Computed values

β-Si₃N₄(0001) (NH₂: 6.0 nm⁻², NH: 6.0 nm⁻²), band of the antisymmetric C-H stretch of CH3 bonded to N (one mode per cell) at the reacting site after the step N-Hf(NH2)(NEtMe)2* + NH3 → N-Hf(NH2)2(NEtMe)* + HNEtMe (earlier: Hf(NEtMe)4 binds at N-H and loses NEtMe as HNEtMe, then NH3 replaces the grafted group's NEtMe with NH2, releasing HNEtMe), A_cell = 1.5 nm² by r²SCAN+rVV10 (remark: the product may have lower forms) → mean bond length ⟨r⟩ of the stretching bonds 1.093 Å, bond-parallel Cartesian force constant k∥ between the two bonded atoms 29.5 eV/Å²
bare Rh(111), band of the symmetric Rh-C stretch of C bonded to O and three Rh (mixed with the skeletal bend at Rh bonded to C and 9 Rh; motion of the slab's own bonds; one mode per cell) at the reacting site after the step CoCp(CO)2 → Co(C5H5)(CO)* + CO*, 1.0 nm² cell by PBEsol (remark: the product may have lower forms) → mean bond length ⟨r⟩ of the stretching bonds 2.053 Å